Computed values

crystal & space group & case & theory & remark & result \\
\hline
hafnium dioxide (HfO2) & Pca21, No. 29 & N-for-O substitution paired with a C-for-O substitution (NO–CO), charge 0, spin 1/2, on the O site with 4 Hf at a mean 2.18 Å and the O site with 4 Hf at a mean 2.18 Å, about C1 symmetry, nucleus: Hf with 6 O at 2.02 to 2.22 Å and 1 N at 2.41 Å, 3.62 Å from the atom with the most spin & hybrid DFT (HSE06) & the electron may be partly the host's own; the isotropic part lacks core polarization & ¹⁷⁷Hf isotropic hyperfine parameter a_iso 34.2 MHz; ¹⁷⁷Hf anisotropic hyperfine parameter b (A∥ = a + 2b) 2.04 MHz \\
P-doped wurtzite GaN (8.33% anion substitution) & - & stress-free, Ga48P4N44 cell & r²SCAN+rVV10 & not checked against measurements & lattice constant a 3.232 angstrom; unit-cell dimension along the c axis 5.266 angstrom \\